Calculated properties

Q: What does HSE12s give for SrCaSi(110) surface (space group F-43m, No. 216) (7.8-Å-thick slab)?
A: The ionization energy is 3.29 eV.

Q: What does DFT (PBEsol) give for GaBiV2O8 (space group P-1, No. 2) (remark: doubtful)?
A: The orientationally averaged effective hole mass (harmonic average) is 1.494 m_0.

Task: estimate the r2SCAN+rVV10 result for a neutral vacancy on the tin sublattice in K2SnSe3 (space group P-1, No. 2) (36-atom simulation cell).
Answer: calculated widest DOS gap near the Fermi level E_F 1.601 eV and calculated electronic gap between occupied and empty levels 1.601 eV

Q: What does DFT (r2SCAN) give for a neutral vacancy on the yttrium sublattice in Mg3YZn3 (space group P63/m, No. 176) (28-atom simulation cell)?
A: The average DOS within approximately ±0.4 eV of the Fermi level is 0.426 states/eV per atom.

Q: What does r2SCAN+rVV10 give for Cs5CuBi2 (space group R-3m, No. 166)?
A: The atomic volume is 44.9 A^3/atom.

Q: What does hybrid DFT (HSE06) give for Al substituting for Cu (next to 4 Cu and 8 Rh) in Rh4Cu5 (space group I4/mmm) (1 in 15)?
A: The substitution energy E_sub is -2.26 eV.

Q: What does hybrid DFT (HSE06) give for Pb4MgTe3Se2 (space group I4mm, No. 107)?
A: The lattice parameter along the a axis is 4.502 Å, the c lattice constant is 31.02 Å, the calculated density is 7.361 g/cm3, the mean nearest-neighbor separation is 2.925 Å and the nearest-neighbor distance averaged over Te atoms is 3.062 Å.

Task: estimate the TM result for HgSnSe (space group Cmme, No. 67).
Answer: average DOS within approximately ±0.4 eV of the Fermi level 0.172 states/eV per atom

Q: What does hybrid DFT (HSE06) give for MgCdGa7 (space group Imm2, No. 44)?
A: The atomic volume is 19.0 A^3/atom.

Task: estimate the HISS+SOC result for a (100) surface slab of SrAu2Al2 (thickness ≈ 9 Å, indices referred to the ordered cell, Ge substituted for the outermost Al).
Answer: work function φ 4.05 eV

Q: What does hybrid DFT (HSE06) give for the (001) surface plane of roterbärite (CuPdBiSe3) (20.0-Å-thick slab)?
A: The calculated minimum vertical band gap is 1.387 eV.

Task: estimate the optB88-vdW result for Sr4IrO6 (space group R-3c) (remark: doubtful: it includes the strain energy of another functional's geometry).
Answer: ΔE_f -2.73 eV per atom

Task: estimate the DFT (r2SCAN) result for iron-site sodium in FeSn2 (space group I4/mcm, No. 140) (1 out of 8) (remark: not the ground state).
Answer: average DOS within approximately ±0.4 eV of the Fermi level 0.514 states/eV per atom, spin polarization near the Fermi level -24.03 %, total spin magnetic moment of the cell 16.32 μB and maximum spin magnetic moment on a single atom 2.811 μB

Task: estimate the DFT (PBEsol) result for a neutral hydrogen interstitial in ordered Mg0.5Zn0.5Ga3 (space group P4/mmm, No. 123) (vs. pure elements, 32 atoms/cell).
Answer: energy of formation 0.60 eV

Task: estimate the hybrid DFT (HSE06) result for Ba6Au3Sb2As (space group Immm, No. 71).
Answer: Hill shear modulus 20.18 GPa, E_Hill 50.47 GPa, enthalpy of mixing ΔH_mix from the Fm-3m end members Ba2AuSb and Ba2AuAs 0.550 meV/atom, VRH Poisson's ratio 0.251, longitudinal sound speed in the polycrystalline material 2.939 km/s and transverse acoustic velocity v_T in polycrystalline form 1.695 km/s

Q: What does DFT (r2SCAN) give for calcium-site bismuth in CaCu2O3 (space group Pmmn, No. 59) (1 out of 8)?
A: The average DOS within approximately ±0.4 eV of the Fermi level is 0.281 states/eV per atom.

Task: estimate the DFT (PBEsol) result for a neutral H interstitial in VFe2Ni (space group P4/mmm) (32-atom cell, from the pure elements) (remark: doubtful).
Answer: energy of formation -0.26 eV

Q: What does r2SCAN50 give for Sb substituting for Mg in chalcopyrite MgSiP2 (space group I-42d) (1 in 16) (remark: doubtful)?
A: The total spin magnetic moment of the cell is 1 μB.

Q: What does Stillinger-Weber (force field) give for ordered Hg0.2Zn0.8S0.2Te0.8 (space group R3m, No. 160)?
A: The frequency of the lowest Γ-point optical mode (negative values denote imaginary frequencies) is 30.46 cm⁻¹.

Q: What does r2SCAN+rVV10 give for Cd substituting for Sc in orthorhombic LaScO3 (space group Pnma) (1 in 8)?
A: The total spin magnetic moment of the cell is 1 μB and the maximum spin magnetic moment on a single atom is 0.167 μB.

Task: estimate the evGW@r2SCAN result for ordered Mg0.25Zn0.75Se (space group P-43m, No. 215).
Answer: calculated widest DOS gap near the Fermi level E_F 3.072 eV and calculated electronic gap between occupied and empty levels 3.072 eV

Task: estimate the DFT (PBEsol) result for BaV2CoO8 (space group P-3, No. 147) (remark: doubtful).
Answer: atomic volume 13.5 A^3/atom

Q: What does HSE12 give for Zr3Nb2N5 (space group C2/m, No. 12)?
A: The calculated energy gap is 0.00 eV.

Q: What does hybrid DFT (HSE06) give for MgGa3(111) surface (space group Pm-3m, No. 221) (4.8-Å-thick slab)?
A: The work function φ is 3.89 eV.